DFT results

ScNbSi (space group I4/mmm), (100) surface, 3.8 Å film
functional: PBEsol
surface energy: 2.06 J/m2

Y2Pt5Si2 (space group P4/mmm)
functional: r2SCAN
density of states within about 0.4 eV of the Fermi level: 0.370 states/eV per atom

MgHg4SeTe4 (space group Imm2), (100) surface, 9.1 Å film
functional: HISS
calculated smallest direct gap: 1.720 eV

Mg4La5Al (space group P4/mmm)
functional: HSE06
calculated band gap: 0.00 eV

BaCaSn (space group Pnma)
functional: HSE06
volume: 38.4 Å³/atom

NaAcPo2(11-20) surface (space group R-3m), d_slab = 12.0 Å
functional: r2SCAN
surface energy: 0.56 J/m2

InBi(010) surface (space group Pmmn), d_slab = 8.5 Å
functional: PBEsol
density of states within about 0.2 eV of the Fermi level: 0.681 states/eV per atom

HfAg3 (space group P4/nmm)
functional: PBEsol
remark: without LO-TO splitting
highest zone-center phonon: 168 cm-1

VPt2Se4Te2 (space group C2/m), I substituting for Te, 1 in 6
functional: r2SCAN
density of states within about 0.4 eV of the Fermi level: 0.369 states/eV per atom
spin polarisation near the Fermi level: 40.39 %
net spin moment of the cell: 5.461 μB
largest spin moment on one atom: 1.886 μB

ZrMoS4 (space group P-3m1), Br substituting for S (site 4 of 4), 1 in 32
functional: r2SCAN+rVV10
lattice constant a: 3.377 Å
lattice constant c: 24.75 Å
mean distance from the doped site to its 3 nearest neighbours: 2.641 Å
change in volume per atom: 0.658 %

PtRh3Al4 (space group Im-3m)
functional: HSE06
remark: doubtful: it includes the strain energy of another functional's geometry
formation energy: -1.27 eV/atom

SbNO (space group Cc)
functional: PBEsol
bulk modulus: 19 GPa

Ti3InN (space group C2/m)
functional: WC
calculated band gap: 0.00 eV

Mg6IrPd2 (space group P-3m1), (0001) surface, 8.5 Å film
functional: optB86b-vdW
remark: doubtful: it includes the strain energy of another functional's geometry
surface energy: 1.09 J/m2

W2Pt4Ni3(001) surface (space group C2/m), d_slab = 15.1 Å
functional: HSE06
density of states within about 0.2 eV of the Fermi level: 0.367 states/eV per atom

Y4AgIn(110) surface (space group P4/mmm), d_slab = 5.0 Å
functional: HSE06
calculated band gap: 0.00 eV

VTaO4 (space group C2/m)
functional: mBEEF
calculated widest gap near the Fermi level: 0.806 eV
calculated gap between filled and empty levels: 0.806 eV

Pt4S3Se5, neutral Se vacancy (site 3 of 5) in a sheet, 36-atom cell, from the pure elements
functional: r2SCAN+SOC
remark: doubtful: it includes the strain energy of another functional's geometry
formation energy: 2.10 eV

CoSe (space group R3m), Bi_Se defect, 1 in every 15 substituted
functional: LDA
density of states within about 0.4 eV of the Fermi level: 0.913 states/eV per atom

CaMgPd(100) surface (space group Pnma), d_slab = 14.5 Å
functional: r2SCAN+SOC
remark: doubtful: it includes the strain energy of another functional's geometry
surface energy: 1.06 J/m2

HfTa5Mo4(101) surface (space group P4/mmm), d_slab = 12.6 Å
functional: HSE06
calculated band gap: 0.00 eV

MoCu(101) surface (space group P4/mmm), d_slab = 8.7 Å
functional: PBEsol
density of states within about 0.2 eV of the Fermi level: 0.815 states/eV per atom

RuCo4Al5, (101) film, about 11 Å thick ({510} on the underlying cubic axes)
functional: PBEsol
density of states within about 0.2 eV of the Fermi level: 0.640 states/eV per atom
spin polarisation near the Fermi level: -21.11 %
largest spin moment on one atom: 1.450 μB

NaLiBa2H6 (space group P4/mmm), neutral Na vacancy, 40-atom cell
functional: r2SCAN
mean outward shift of the defect site's first shell of neighbours: -0.001 Å
largest shift of a host atom: 0.103 Å